First-principles data

orthorhombic TaNiSi in Pnma; r2SCAN, quasi-harmonic to first order; average linear CTE at 300 K (r2SCAN): 7.2 ppm/K; mean αL (r²SCAN, 300–1000 K): 7.9 ppm/K; average Grüneisen parameter at 300 K (r2SCAN): 1.80; αV BT (300 K, r²SCAN): 5.03 MPa/K
TmNi4In in F-43m; r2SCAN, quasi-harmonic to first order; average linear CTE at 300 K (r2SCAN): 11.9 ppm/K; mean αL (r²SCAN, 300–1000 K): 12.6 ppm/K; average Grüneisen parameter at 300 K (r2SCAN): 1.88; αV BT (300 K, r²SCAN): 5.38 MPa/K
BaAu4Cd2 in I4/mmm; r2SCAN, quasi-harmonic to first order; average linear CTE at 300 K (r2SCAN): 25.0 ppm/K; average Grüneisen parameter at 300 K (r2SCAN): 3.09; αV BT (300 K, r²SCAN): 5.77 MPa/K
orthorhombic Zr2BN in Cmcm; r2SCAN, quasi-harmonic to first order; average linear CTE at 300 K (r2SCAN): 5.7 ppm/K; mean αL (r²SCAN, 300–1000 K): 6.8 ppm/K; average Grüneisen parameter at 300 K (r2SCAN): 1.41
monoclinic NdCo2B2 in P21/c; r2SCAN, quasi-harmonic to first order; average linear CTE at 300 K (r2SCAN): 6.4 ppm/K; mean αL (r²SCAN, 300–1000 K): 7.7 ppm/K; average Grüneisen parameter at 300 K (r2SCAN): 1.23; αV BT (300 K, r²SCAN): 3.29 MPa/K
orthorhombic TmZn3 in Pnma; r2SCAN, quasi-harmonic to first order; average linear CTE at 300 K (r2SCAN): 15.7 ppm/K; mean αL (r²SCAN, 300–1000 K): 16.2 ppm/K; average Grüneisen parameter at 300 K (r2SCAN): 1.72; αV BT (300 K, r²SCAN): 3.98 MPa/K
orthorhombic Na3Tb(BO3)2 in P212121; r2SCAN, quasi-harmonic to first order; average linear CTE at 300 K (r2SCAN): 6.9 ppm/K; average Grüneisen parameter at 300 K (r2SCAN): 0.53; αV BT (300 K, r²SCAN): 1.25 MPa/K; r2SCAN a-axis CTE at 300 K: 28.4 ppm/K; αb (300 K, r2SCAN): 33.4 ppm/K; axial thermal expansivity (1/c)(dc/dT) at 300 K from the r2SCAN meta-GGA: -41.0 ppm/K
wurtzite AlP in P63mc; r2SCAN, quasi-harmonic to first order; average linear CTE at 300 K (r2SCAN): 3.5 ppm/K; mean αL (r²SCAN, 300–1000 K): 4.5 ppm/K; average Grüneisen parameter at 300 K (r2SCAN): 0.56 [experimental value: AlP (F-43m): linear thermal expansion coefficient = 4.5 10⁻⁶/K (300 K)]
monoclinic Ho2CrO6 in C2/c; r2SCAN, quasi-harmonic to first order; average linear CTE at 300 K (r2SCAN): 12.3 ppm/K; mean αL (r²SCAN, 300–1000 K): 13.4 ppm/K; average Grüneisen parameter at 300 K (r2SCAN): 1.83; αV BT (300 K, r²SCAN): 4.78 MPa/K
orthorhombic vanadium(II) oxide in Pmmn; r2SCAN, quasi-harmonic to first order; average linear CTE at 300 K (r2SCAN): 8.1 ppm/K; mean αL (r²SCAN, 300–1000 K): 9.8 ppm/K; average Grüneisen parameter at 300 K (r2SCAN): 1.31; αV BT (300 K, r²SCAN): 4.38 MPa/K
orthorhombic Ba2Bi3 in Immm; r2SCAN+rVV10, quasi-harmonic to first order; average linear CTE at 300 K (r2SCAN): 20.6 ppm/K; average Grüneisen parameter at 300 K (r2SCAN): 2.09; αV BT (300 K, r²SCAN): 2.24 MPa/K